Crystal  Symmetry  System  Functional  Remark  Result
4H-silicon carbide  P6₃mc, #186  native C interstitial paired with a C-on-Si antisite defect  HSE06  shallow levels aren't counted  highest stable charge 2 e; lowest stable charge -1 e
Si (silicon)  -  O at an interstitial site paired with a substitutional Pt dopant  HSE06  shallow levels aren't counted  highest stable charge 1 e; lowest stable charge -1 e
monoclinic hafnia  P2₁/c, #14  Ta atom occupying a Hf lattice site paired with a Ca atom occupying a Hf lattice site  HSE06  the host may rearrange around Ca_Hf–Ta_Hf(+1); shallow levels aren't counted  highest stable charge 1 e
GaN (gallium(III) nitride)  -  N vacancy paired with a Sc atom occupying a Ga lattice site  HSE06  shallow levels aren't counted  highest stable charge 3 e; lowest stable charge -1 e
GaAs (gallium(III) arsenide)  -  Se atom occupying an As lattice site paired with a Cu atom occupying a Ga lattice site  HSE06  shallow levels aren't counted  highest stable charge 0 e; lowest stable charge -1 e
AlN (aluminum nitride)  -  Zr atom occupying an Al lattice site paired with a B atom occupying an Al lattice site  HSE06  shallow levels aren't counted  highest stable charge 2 e
β-Si3N4  P63/m  C on Si's site next to Ge on Si's site  HSE06  shallow levels aren't counted  highest stable charge 1 e
β-gallium(III) oxide  C2/m, #12  Mg atom occupying a Ga lattice site paired with a Ca atom occupying a Ga lattice site  HSE06  the host may rearrange around Ca_Ga–Mg_Ga(+1); shallow levels aren't counted  highest stable charge 1 e
HfSiO₄ (hafnium orthosilicate)  I4₁/amd, #141  H at an interstitial site paired with a Ti atom occupying a Hf lattice site  HSE06  shallow levels aren't counted  highest stable charge 1 e; lowest stable charge -3 e
monoclinic zirconium dioxide  -  Ta atom occupying a Zr lattice site paired with a Ge atom occupying a Zr lattice site  HSE06  shallow levels aren't counted  highest stable charge 2 e
HfZrO₄ (HZO)  Pc, #7  Sc atom occupying a Hf lattice site, chemically ordered alloy  HSE06  the host may rearrange around Sc_Hf(+1); shallow levels aren't counted  highest stable charge 1 e
2H-WS2  P63/mmc  O on S's site next to interstitial H  HSE06  shallow levels aren't counted  highest stable charge 1 e; lowest stable charge 0 e